| compound | method | remark | hole barrier [eV] |
|---|---|---|---|
| crystalline W3HfN4/amorphous Al2O3, with 2 O/nm² at the interface | r²SCAN with HSE06 band edges | a learned potential made the glass; doubtful | 2.76 |
| amorphous Nb0.8Ba0.2O1.6N0.4 gate dielectric on 4H-SiC | r²SCAN with hybrid band edges | a learned potential made the glass | 1.557 |
| amorphous Si0.7Ta0.3O1.31N0.56 gate dielectric on GaN | r²SCAN with hybrid band edges | a learned potential made the glass | 0.478 |
| W3Pb/amorphous HfSiO4 | r²SCAN with HSE06 band edges | a learned potential made the glass; doubtful | 4.229 |